r²SCAN+rVV10 gives the reaction O-[C6H15Si]* + HfCp(NMe2)3 → O-Hf(C5H5)(NMe2)2* + [C6H15Si]NMe2 (HfCp(NMe2)3 = (cyclopentadienyl)tris(dimethylamido)hafnium) at a full inhibitor layer of butyl(dimethylamino)dimethylsilane (bound by SiMe2(nBu)(NMe2) + H* → SiC6H15* + C2H7N; 2.5 per nm²) on amorphous HfO2 with 6.7 OH/nm² (1.19 nm² surface unit cell) (remark: not checked against measurements; from a constrained structure, not a true saddle; one patch of a glass that a learned potential made) a ΔETS (vs. separated reactants) of 3.62 eV and an Ea from the adsorbed state of 4.37 eV.
optB88-vdW//r²SCAN+rVV10 gives the reaction Hf(NMe2)4 → C8H23HfN4* + H* (by C-H scission; Hf(NMe2)4 = tetrakis(dimethylamido)hafnium) at a full inhibitor layer of CF3COOH (bound by CF3COOH → C2OF3* + O* + ½ H2; 3.4 per nm²), less one molecule per cell, on clean tungsten (110) surface (1.48 nm² surface unit cell) (remark: not checked against measurements) a ΔETS (vs. separated reactants) of -1.41 eV and a shift of the transition-state energy by the inhibitor, inhibited less uninhibited surface, each at its best site of 1.51 eV.
rev-vdW-DF2//r²SCAN+rVV10 gives the reaction [C4H12NSi]* + Mo(PhEt)2 → [C4H12NSi]Mo(PhEt)* + PhEt (Mo(PhEt)2 = bis(ethylbenzene)molybdenum) at a full inhibitor layer of bis(dimethylamino)dimethylsilane (bound by SiMe2(NMe2)2 + H* → SiC4H12N* + C2H7N; 1.8 per nm²) on amorphous Al2O3 with 7.2 OH/nm² (1.11 nm² surface unit cell) (remark: not checked against measurements; from a constrained structure, not a true saddle; one patch of a glass that a learned potential made; the slab has a lower form) a ΔETS (vs. separated reactants) of 1.35 eV.
r²SCAN+rVV10 predicts that the reaction Ru(EtCp)2 → Ru(EtCp)* + EtCp* (Ru(EtCp)2 = bis(ethylcyclopentadienyl)ruthenium) at a full inhibitor layer of butanethiol (bound by BuSH → C4H9S* + ½ H2; 5.9 per nm²), less one molecule per cell, on clean molybdenum (110) surface (1.54 nm² surface unit cell) (remark: not checked against measurements; from a constrained structure, not a true saddle; the inhibitors move aside, over an unknown barrier; the top may be a constrained point on the way into the layer) has a ΔETS (vs. separated reactants) of 2.63 eV and a shift of the transition-state energy by the inhibitor, inhibited less uninhibited surface, each at its best site of 5.12 eV.
r²SCAN+rVV10 predicts that the reaction O-H* + HfCp(NMe2)3 → O-Hf(C5H5)(NMe2)2* + HNMe2 (HfCp(NMe2)3 = (cyclopentadienyl)tris(dimethylamido)hafnium) at a full inhibitor layer of bis(dimethylamino)dimethylsilane (bound by SiMe2(NMe2)2 + H* → SiC4H12N* + C2H7N; 2.1 per nm²), less one molecule per cell, on amorphous SiO2 with 4.1 OH per nm² (1.45 nm² cell) (remark: not checked against measurements; one patch of a glass that a learned potential made; the reference layer relaxed to a lower form; the slab has a lower form) has a ΔETS (vs. separated reactants) of -0.70 eV, an Ea from the adsorbed state of 0.18 eV, a shift of the transition-state energy by the inhibitor, inhibited less uninhibited surface, each at its best site of 0.90 eV, a final-state energy with products adsorbed, relative to reactants at infinite separation of -1.88 eV and a reaction energy from the separated reactants to the separated products of -1.35 eV.
rev-vdW-DF2//r²SCAN+rVV10 predicts that the reaction RuO4 → RuO3* + O* at a full inhibitor layer of pivalic acid (bound by tBuCOOH → C5H9O2* + ½ H2; 3.4 per nm²), less one molecule per cell, on bare Cu(111) (1.48 nm² cell) (remark: not checked against measurements; the inhibitors move aside, over an unknown barrier) has a ΔETS (vs. separated reactants) of -2.17 eV, an Ea from the adsorbed state of 0.87 eV, a shift of the transition-state energy by the inhibitor, inhibited less uninhibited surface, each at its best site of -0.37 eV and a final-state energy with products adsorbed, relative to reactants at infinite separation of -2.33 eV.
rev-vdW-DF2 on r²SCAN+rVV10 geometries gives the reaction Zr-O + H2 → Zr-H + H-O of one molecule with one Zr-O bond in non-crystalline ZrO2 (lowest located in a site search for this bond type) (remark: barely checked against measurements; a learned potential made the glass; probably about 0.2 eV too low, to judge by coupled cluster on molecules; the search is unsure in glasses with a metal; the attacked bond doesn't fully break; a higher saddle may lie on the way) an energy of the transition state with respect to the separated reactants (free molecule and glass) of 0.92 eV.
r²SCAN on r²SCAN+rVV10 geometries gives the reaction La-O + H2O → La-OH + H-O of one molecule with one La-O bond in non-crystalline La2Si2O7 (local geometry of one bond selected for a low transition state: length 2.16 Å, La–O–La angles involving it 127° and 138°, 6 O nearest neighbours at the attacked La, 3 La at the leaving O) (remark: barely checked against measurements; a learned potential made the glass; probably about 0.2 eV too low, to judge by coupled cluster on molecules; the search is unsure in glasses with a metal; the attacked bond doesn't fully break; a higher saddle may lie on the way) an energy of the transition state with respect to the separated reactants (free molecule and glass) of -0.49 eV.